Simulation summary

hydroxylated monoclinic ZrO2(-111), with 4.5 bridging OH per nm², reaction [C2H3O2]* + MoCl5 → Cl* + [C2H3O2]MoCl4* at a full inhibitor layer of acetic acid (bound by AcOH + OH* → C2H3O2* + H2O; 4.5 per nm²), less one molecule per cell,, 1.33 nm² cell; HSE06-D3(BJ)//r²SCAN+rVV10 (remark: not checked against measurements; in the adsorbed product the ligand only bridges to the surface); E(adsorbed products) − E(separated reactants) -1.29 eV
amorphous Si4O5N2, one NH3 molecule, at one cell's lowest site, centred 2.32 Å from the nearest atom of the undisturbed glass, closest contact N to Si 2.01 Å; PBE0-D3(BJ) on r²SCAN+rVV10 geometries (remark: not checked against measurements; a learned potential made the glass); solution energy (relative to the free gas, negative if bound) -0.98 eV
hydrogenated amorphous silicon carbonitride (a-SiCN:H, 39 at.% H, Si36N22C28H54 cell), reaction Si-C + H2O → Si-OH + H-C of one molecule with one Si-C bond, at one 1.89 Å bond picked as typical, with the attacked Si bonded to 3 N and 1 C, and the leaving C to 2 H and 2 Si at angles of 107°, 110° and 115° to the bond; transition-state theory on r²SCAN+rVV10 (remark: not checked against measurements; the glass is a bond-switching model; no tunnelling or back reaction); pre-exponential factor including the ZPE term at 25 °C (log10 of the value in s⁻¹) 13.8; base-10 logarithm of the unimolecular rate constant in s⁻¹ for reaction of the pre-reactive complex at 400 °C -8.6; log10(r/s⁻¹) for the per-bond rate r at 400 °C and an equilibrium gas pressure of 1 bar -12.1; pre-exponential factor including the ZPE term at 400 °C (log10 of the value in s⁻¹) 12.5; base-10 logarithm of the unimolecular rate constant in s⁻¹ for reaction of the pre-reactive complex at 900 °C 0.0; log10(r/s⁻¹) for the per-bond rate r at 900 °C and an equilibrium gas pressure of 1 bar -4.5
gas-phase dissociative ionization e⁻ + HfEt(NMe2)3 → HfEt(NMe2)2 + NMe2⁺ + 2 e⁻; ωB97M-V//ωB97X-D3(BJ) (remark: not checked against measurements; a ground state's spin is unsure; the ion is taken intact, though it has a lower isomer); Eth (thermochemical, 0 K) 13.10 eV
a-InGaZnO4 (low density, 5.53 g/cc), nearest metal to an H on metal at an O vacancy holding one H (charge -1; with two electrons trapped on metals); LAK on r²SCAN geometries (remark: such values missed their lab check; a learned potential made the glass; some sites may ionize in a larger cell; some sites aren't minima in HSE06; some sites include a lasting rearrangement of the glass; most sites are probably less stable than at charge +1); mean abs(C_Q) of ⁷¹Ga for 14 sites with Ga as that atom 20.0 MHz; smallest magnitude of the ⁷¹Ga quadrupole coupling constant C_Q over 14 sites where the metal is Ga 10.9 MHz; max abs(C_Q) of ⁷¹Ga for 14 sites with Ga as that atom 33.6 MHz; 1σ scatter in the magnitude of C_Q(⁷¹Ga) over 14 sites occupied by Ga 6.2 MHz
a-InGaZnO (In:Ga:Zn = 5:1:6), In atom (bonded to 5 O and 1 H; to 6 O without the defect; 1.89 Å from the defect) at an O vacancy holding two H (charge +2; as one H on metal and a hydroxyl; the missing O was bonded to 1 In and 3 Zn; nearest metals Zn at 1.8 Å, In at 2.0 Å, Zn at 2.4 Å, Zn at 2.4 Å and In at 3.6 Å); LAK on r²SCAN geometries (remark: such values missed their lab check, which had only other elements; a learned potential made the glass; includes a lasting rearrangement of the glass); ¹¹⁵In NQCC (C_Q) 103 MHz
elementary step SiH4* → SiH3* + H* on (CH3)3CN-covered Mo(110) with 1.7 preadsorbed (CH3)3CN per nm², 1.75 nm² cell; harmonic transition-state theory on r²SCAN+rVV10//rev-vdW-DF2 (remark: the same calculation in rev-vdW-DF2 missed its lab check on clean surfaces' barriers; no saddle was found on the path); base-10 logarithm of the reaction probability per incident gas molecule at 300 °C, if not blocked by the layer 0.0
Ta in Im-3m, free-standing 1.17 nm thick (110) film, 5 atomic layers; RPBE on rescaled r²SCAN geometries (remark: not checked against measurements); per-atom excess energy E_exc vs. bulk (0 K) 0.437 eV per atom; surface excess energy based on nominal area at 0 K 2.22 J/m²
cubic zinc-blende Al0.83Sc0.17N with 2.08% of the cations substituted by Y, stress-free, one quasi-random Al39Sc8YN48 cell; r²SCAN (remark: not checked against measurements); a-axis lattice parameter 4.472 Å
Al3Pd2 in P-3m1, No. 164, interstitial Cl; r²SCAN (remark: not checked against measurements; a host atom left its site as it relaxed); formation energy above that of the most favorable Cl site, at the Pd-rich extreme where the formation energy of a native defect falls to zero 0.00 eV; formation energy above that of the most favorable Cl site, at the Al-rich extreme where the formation energy of a native defect falls to zero 0.96 eV; defect formation energy relative to the lowest-energy Cl site, with chemical potentials halfway between their extremes 0.43 eV
a-InGaZnO (In:Ga:Zn = 2:1:3), In atom (with a share of the trapped electrons; neighbours O at 2.20, 2.28 and 2.34 Å; nearest metal Ga at 3.21 Å; 1.92 Å from the defect) at an O vacancy (charge 0; the missing O was bonded to 2 In, 1 Ga and 1 Zn; nearest metals In at 1.9 Å, In at 2.2 Å, Ga at 2.4 Å, Zn at 3.0 Å and Zn at 3.4 Å); LAK on r²SCAN geometries (remark: such values missed their lab check, which had only other elements; a learned potential made the glass; includes a lasting rearrangement of the glass); ¹¹⁵In NQCC (C_Q) -285 MHz; asymmetry ηQ of the quadrupole coupling tensor 0.54
zinc and molybdenum co-doped zinc blende AlN, 12.5 at.% Zn and 4.17 at.% Mo on the cation sublattice, stress-free, one quasi-random Al40Zn6Mo2N48 cell; r²SCAN+rVV10 (remark: not checked against measurements); energy above the wurtzite phase 27.4 meV per formula unit
perovskite-type SrTiO3 in which barium replaces 1 of the strontium atoms in 4 formula units, (001) film clamped to the lattice of SrMoO3, space group Pmm2, pseudocubic axes a ≤ b; r²SCAN+rVV10 (remark: not checked against measurements; for one orientation of the dopants; the cell is polar, so this may be a frozen ferroelectric's response; omits the quantum motion that keeps real SrTiO3 non-polar; includes local shifts around the defects); ionic polarization calculated from formal charges 19.6 μC/cm2
lithium and niobium co-doped zinc blende GaN, 8.33 at.% Li and 8.33 at.% Nb on the cation sublattice, stress-free, one quasi-random Ga40Li4Nb4N48 cell; r²SCAN+rVV10; average effective coordination number of N 3.9; average bond length lav of N 1.952 Å
polar orthorhombic (Pca21) HfO2 with Al on 6.25% of the cation sites and compensating vacancies on 1.56% of the O sites, clamped to the polar phase's (111) plane at +3% biaxial strain, in its own lowest orientation, one quasi-random Hf30Al2O63 cell; r²SCAN+rVV10 (remark: the best-oriented polar phase is strongly distorted); average Bader charge of Al 2.59 e; average Bader charge of Hf 2.73 e; average Bader charge of O -1.38 e
B in-diffusion at θ-CuAl2(001) (Al termination), 1.4 B atoms/nm², from its most stable site up to 2.15 Å deep to that 2.15 to 4.3 Å deep; rev-vdW-DF2 + harmonic transition-state theory (remark: not checked against measurements); log₁₀[k(200 °C)/s⁻¹] 9.4; log₁₀[k(300 °C)/s⁻¹] 10.0; log₁₀[k(400 °C)/s⁻¹] 10.5
NH2/NH-terminated amorphous Si3N4 (4.3 NH2/nm², 4.3 NH/nm²), reaction imidazole → N2C3H3* + H* (by N-H scission, opening one of the surface's Si-N bonds), 1.16 nm² cell; ωB97M-V//r²SCAN+rVV10 (remark: r2SCAN+rVV10 missed its lab check on barriers; its edge-sharing tetrahedra may be unusually reactive; one patch of a glass that a learned potential made; the slab has a lower form); transition-state energy relative to the adsorbed state 1.18 eV; energy of the transition state with respect to the separated reactants 0.22 eV
Ta in place of Hf at the 180° domain wall on (100) in polar orthorhombic (Pca21) HfO2, with the tetragonal pattern kept and the polar layers in register, charge +1, defect at (0, 0, 0) of the non-polar parent's cell, one defect per 51 Å² of wall, wall moving with oxygen staying in its cation tetrahedron; PBEsol on r²SCAN+rVV10 geometries (remark: not checked against measurements; the fixed cell favours places midway through a step; depends on the cell's width; uncorrected for its images' field, which can attract the wall); energy barrier for the domain wall to step through the defect in the easier direction 0.539 eV; energy barrier for the domain wall to step through the defect in the harder direction 0.540 eV; highest overall energy barrier for domain-wall motion past the defect in the easier direction 0.539 eV; overall energy barrier for the domain wall to pass the defect, harder direction 0.540 eV
polar orthorhombic HfO2 (space group Pca2_1) with 3.12% of the cations replaced by Ba and 6.25% by Nb, stress-free, one quasi-random Hf29Nb2BaO64 cell; HSE06; mean static k value at fixed strain 23.4; static relative permittivity εr along the long axis a at constant strain 20.4; low-frequency dielectric constant along [010], clamped cell 26.1; clamped static relative permittivity along the polar axis c 23.8
wurtzite AlN with 16.7% Be and 16.7% Sn on the cation sublattice, stress-free, one quasi-random Al32Be8Sn8N48 cell; LDA; low-frequency dielectric constant for E ⊥ c, clamped cell 9.70; static dielectric constant along c at fixed strain 11.39
bare TiSi2 (001) substrate (C54 phase), surface Ti atom (bonded to 8 Si, and to N of the adsorbate; level with the adsorbate-free surface's top heavy atom) beside intact adsorbed NF3, coverage 0.64 per nm²; PBEsol ΔSCF on r²SCAN+rVV10 geometries (remark: its lab check passed, but had no case like this; the thin slab distorts; the surface is metastable, as it has a lower form; its calibration, in a metal, may not carry over; at best metastable, as a reacted form is lower); Ti 2p3/2 BE (vs. EF, one-point calibration to experiment) 453.75 eV
gaseous Al(CH3CH(CH2)CH3)2(EtCp); PBE0-D3(BJ); shortest Al-C coordination bond length, central Al to ligand C 1.983 Å; longest center-to-ligand Al-C distance 2.327 Å; central-atom Al partial charge, IAO scheme 1.09 e; net Bader charge on the Al center 2.31 e
bixbyite In2O3 in Ia-3, Re on In's site, in its lowest form at each charge; DD-r²SCAN (remark: not checked against measurements); trap level Et − Ev (3+/2+) 1.76 eV; pressure dependence of the (+3/+2) level above EV, d(ET − EV)/dP -26 meV/GPa; d[EC − ε(+3/+2)]/dP 62 meV/GPa
HF-induced splitting of B(OH)2-OB(OH)2 (B2O3 model cluster) at its B–O bond under aqueous conditions, 3 further explicit waters, etchant at 1 mol/L, associative path; r²SCAN-D4/SMD//B3LYP-D4 (remark: this method missed its lab check; in ωB97M-V/SMD it lies below a neighboring minimum, so is no barrier from that side); ΔG(separated reactants → TS2) at 25 °C (H transfer) 19.5 kJ/mol